First-principles data

r2SCAN+rVV10 gives Rh2SbTe2 [P63/mmc] a DOS(E$_{F}$) (with SOC) of 0.38 per eV per atom.